crystal, space group, method, result
Ba2In4Ga3Bi, P-4m2, r²SCAN, Bi 6p contribution to N(EF) in states per eV per Bi atom 0.23
tetragonal Co₈Ge, "I4/mmm, No. 139", r²SCAN, ε2^inter(3 eV) 13; ε2^inter(5 eV) 5.2